* SrMg2(PO4)2 (P-3, trigonal): DFT (r2SCAN) crystal density 2.91 g/cm3, ΔE vs. competing phases 24 meV atom⁻¹, cohesive energy 5.60 eV per atom
* CePd2Sn2 (P4/nmm): DFT (r2SCAN) crystal density 8.72 g/cm3, cohesive energy 4.54 eV per atom, DOS(EF) 0.55 per eV per atom
* C2NS2Cl3 (P-1, triclinic): r2SCAN+D4 crystal density 2.08 g/cm3, ΔE vs. competing phases 185 meV atom⁻¹
* NaCaScF6 (P3, trigonal): DFT (r2SCAN) crystal density 3.67 g/cm3, cohesive energy 5.34 eV per atom
* Cr2F5 (C2/c, monoclinic): r2SCAN+U+rVV10 crystal density 3.80 g/cm3, ΔE vs. competing phases 20 meV atom⁻¹
* Li6Mn5O12 (P-31m): r2SCAN+U crystal density 3.86 g/cm3, ΔE vs. competing phases 97 meV atom⁻¹
* RbPaSe3 (I4/mcm): r2SCAN+rVV10 crystal density 5.73 g/cm3, cohesive energy 4.75 eV per atom
* calcite-type AlBO3 (R-3c): DFT (PBEsol) crystal density 3.59 g/cm3
* NbReS2Br2 (Imm2, orthorhombic): r2SCAN+rVV10 crystal density 6.65 g/cm3, ΔE vs. competing phases 78 meV atom⁻¹, cohesive energy 4.87 eV per atom
* Cs2GdGaO4 (I-4, tetragonal): DFT (r2SCAN) crystal density 5.49 g/cm3, ΔE vs. competing phases 40 meV atom⁻¹, cohesive energy 4.81 eV per atom
* RbNbF6 (Fm-3m, cubic): DFT (PBE) crystal density 2.23 g/cm3, cohesive energy 5.03 eV per atom
* K2Mn2TeO6 (C2/m, monoclinic): r2SCAN+U crystal density 4.21 g/cm3
* Mg2In2Pb (I4/mmm, tetragonal): DFT (r2SCAN) crystal density 6.53 g/cm3, ΔE vs. competing phases 48 meV atom⁻¹, cohesive energy 2.27 eV per atom, DOS(EF) 0.41 per eV per atom
* Na2CoTeO6 (R3): r2SCAN+U crystal density 4.63 g/cm3, ΔE vs. competing phases 10 meV atom⁻¹
* SeO2 (Pm, monoclinic): r2SCAN+rVV10 crystal density 3.70 g/cm3, ΔE vs. competing phases 42 meV atom⁻¹, cohesive energy 3.51 eV per atom [lab value: SeO2 (downeyite, P42/mbc): density = 4.15 g/cm³]
* Li3AgNb2O4 (R-3m): DFT (r2SCAN) crystal density 5.73 g/cm3, ΔE vs. competing phases 49 meV atom⁻¹, cohesive energy 5.27 eV per atom, DOS(EF) 0.08 per eV per atom